Simulation summary

According to r2SCAN+SOC, MgMnRh4Al2 (#123) has a magnetocrystalline anisotropy K of 0.32 MJ/m³ and an E_MCA of 0.22 meV per magnetic atom.

At the r2SCAN+SOC level, MnIrZn2 (P4/mmm) shows a magnetocrystalline anisotropy K of 0.15 MJ/m³ and an E_MCA of 0.051 meV per magnetic atom.

According to r2SCAN+SOC, Co5Ni6Rh (#65) has a magnetocrystalline anisotropy K of 0.85 MJ/m³, an E_MCA of 0.063 meV per magnetic atom, an anisotropy field Ba of 1.6 T, a κ (magnetic hardness) of 0.77 and a theoretical maximum energy product of 355 kJ/m³.

At the r2SCAN+SOC level, CaLa2Co2 (Cmmm) shows a magnetocrystalline anisotropy K of 0.049 MJ/m³ and an E_MCA of 0.022 meV per magnetic atom.

At the r2SCAN+SOC level, KCrW2O8 (P-3m1) shows a magnetocrystalline anisotropy K of 0.35 MJ/m³ and an E_MCA of 0.42 meV per magnetic atom.

At the r2SCAN+SOC level, La2FeAuN (#123) shows a magnetocrystalline anisotropy K of 0.054 MJ/m³ and an E_MCA of 0.036 meV per magnetic atom.

According to r2SCAN+SOC, VNiRh2 (#166) has a magnetocrystalline anisotropy K of -0.065 MJ/m³ and an E_MCA of -0.012 meV per magnetic atom.

At the r2SCAN+SOC level, Ti2Co3Ge2 (#160) shows a magnetocrystalline anisotropy K of 0.17 MJ/m³ and an E_MCA of 0.098 meV per magnetic atom.

According to r2SCAN+SOC, MoPd12Ga3 (#123) has a magnetocrystalline anisotropy K of 0.013 MJ/m³ and an E_MCA of 0.019 meV per magnetic atom.

According to r2SCAN+SOC, K4EuP2S8 (#72) has a magnetocrystalline anisotropy K of 0.017 MJ/m³ and an E_MCA of 0.041 meV per magnetic atom.

According to r2SCAN+SOC, ordered CoGa0.5Al0.5 (#123) has a magnetocrystalline anisotropy K of -0.049 MJ/m³ and an E_MCA of -0.0070 meV per magnetic atom.

At the r2SCAN+SOC level, Cr3C (Cmcm) shows a magnetocrystalline anisotropy K of 0.53 MJ/m³ and an E_MCA of 0.045 meV per magnetic atom.